Q: What does HSE06 give for a Si-on-Sb substitution (site 1 of 2) in FrRbSb₃ (space group No. 69) (substitution level 1/18)?
A: The computed largest energy gap near the Fermi level is 0.324 eV, the computed occupied-unoccupied gap is 0.189 eV and the largest single-site spin moment (m_max) is 0.180 μ_B.

Q: What does r2SCAN+D3(BJ)-ATM give for a neutral Ga-on-In antisite defect (site 1 of 4) in In₄Ga₂Se₅S (space group No. 156) (36-atom supercell)?
A: The computed largest energy gap near the Fermi level is 0.893 eV and the computed occupied-unoccupied gap is 0.893 eV.